r²SCAN with the gap of HSE06, with independent particles predicts that monoclinic SrLaCuGaO5 (Cc) has a film's extinction coefficient k at 248 nm of 0.40 and a film's refractive index n at 248 nm of 1.69.

r²SCAN, with independent particles gives orthorhombic YCu3 (Cmcm) a film's extinction coefficient k at 365 nm of 2.50 and a film's refractive index n at 365 nm of 1.88.

r2SCAN meta-GGA gives monoclinic Li5Mg2Ag5 (C2/m) a shear modulus of 13 GPa and a Young's modulus of 35 GPa.

r2SCAN meta-GGA predicts that monoclinic Sr2Ru3O8 (100) (C2/m) has a surface energy of 0.90 J/m².